Computed values

Task: estimate the PET-OMat-S (machine-learned potential) result for Co2Mn [Fd-3m] (remark: without LO-TO splitting).
Answer: highest-frequency Γ mode without LO–TO splitting 392 cm⁻¹

Task: estimate the r2SCAN+D3(BJ) result for C16H10CdN4O2 [P-1] (remark: without LO-TO splitting).
Answer: highest-frequency Γ mode without LO–TO splitting 3202 cm⁻¹

Task: estimate the PET-OMat-S (machine-learned potential) result for AgSbSn [R-3m] (remark: doubtful: it relaxed to a cell whose proportions differ from the given one's by over 8%; without LO-TO splitting).
Answer: highest-frequency Γ mode without LO–TO splitting 121 cm⁻¹

Q: What does DFT (LDA) give for Al3S2 [R-3m] (remark: without LO-TO splitting)?
A: The highest-frequency Γ mode without LO–TO splitting is 355 cm⁻¹.

Task: estimate the DFT-PBEsol result for Au2Ba2BiLuTe6 [C2/m] (remark: without LO-TO splitting).
Answer: highest-frequency Γ mode without LO–TO splitting 139 cm⁻¹

Q: What does DFT-PBEsol give for AlInTe2 [Cm] (remark: without LO-TO splitting)?
A: The highest-frequency Γ mode without LO–TO splitting is 342 cm⁻¹.

Task: estimate the PET-OMAD-S (machine-learned potential) result for Al3BGaN5 [R3m] (remark: without LO-TO splitting).
Answer: highest-frequency Γ mode without LO–TO splitting 1102 cm⁻¹

Task: estimate the DFT-r2SCAN result for LaOSnSr2 [P4/mmm] (remark: without LO-TO splitting).
Answer: highest-frequency Γ mode without LO–TO splitting 313 cm⁻¹